Simulation summary

At the HSE06@PBE level, the (11-20) surface of InAl2P3 (space group P3m1) (7.9 Å film) shows an electron affinity of 4.0 eV.
At the PBE0@PBE level, the (100) surface plane of zirconium oxide ZrO₂ (space group P4₂/nmc, No. 137) (t_film = 5.4 Å) shows an electron affinity of 1.1 eV. Experimentally, ZrO2 (phase not stated) has an electron affinity of 2.4 eV.
At the vdW-DF-cx level, the (001) surface plane of yttrium niobium oxide YNbO₄ (space group P2/c, No. 13) (t_film = 10.6 Å) shows an electron affinity of 3.9 eV.
According to DFT (LDA), a 2D form of SnSO₄ (space group Pnma, No. 62) (2-layer) has an electron affinity of 4.3 eV.